Simulation summary

At the r2SCAN level, Mn7Ni9 (I4/mmm) shows an energy of formation of -0.24 eV per atom. According to r2SCAN, ordered ZnSn0.5Ge0.5P2 (I-4) has a lattice thermal conductivity along a at 300 K by the Boltzmann equation in r2SCAN of 32.72 W/(m K), a lattice thermal conductivity along b at 300 K by the Boltzmann equation in r2SCAN of 32.72 W/(m K), a lattice thermal conductivity along c at 300 K by the Boltzmann equation in r2SCAN of 31.99 W/(m K), a free path beyond which half of the heat is carried at 300 K by the Boltzmann equation in r2SCAN of 428.3 nm, a mean lattice thermal conductivity with one isotope of each element at 300 K by the Boltzmann equation in r2SCAN of 35.56 W/(m K) and a share of the heat-carrying phonons' scattering that is by four-phonon collisions at 300 K by the Boltzmann equation in r2SCAN of 9.9 %. At the r2SCAN level, AlGe(001) (P-1) (remark: perhaps lowered by a distortion) shows a surface energy of 0.41 J/m². According to r2SCAN, YTa3N6 (P21/m) has a density of 10.43 g/cm³, an energy above competing phases of 59 meV/atom and a cohesive energy of 7.02 eV/atom. At the r2SCAN's bands fitted to HSE06's (with spin-orbit coupling) level, RbZn4P3 (P4/mmm) shows a band gap of the bands used, in HSE06 with spin-orbit coupling of 0.97 eV. At the r2SCAN level, ordered Sr0.5Ca0.5CdO2 (R-3m) shows an energy of formation of -2.17 eV per atom. According to r2SCAN, NaZn2GaTe4 (I-42m) has an energy of formation of -0.60 eV per atom. At the r2SCAN+U level, Zr15VO32 (P1) shows a shear modulus of 87 GPa and a Young's modulus of 228 GPa. At the r2SCAN+rVV10 level, Cu2InAlTe4 (I-42m) shows an energy of formation of -0.36 eV per atom. At the r2SCAN level, DyFe4Be(10-11) (P6/mmm) shows a work function of 3.90 eV. At the r2SCAN level, TiWC2(10-14) (R-3m) shows a work function of 3.78 eV. At the HSE06 level, Ag2HgGeSe4 (I-4) shows a calculated band gap of 0.79 eV.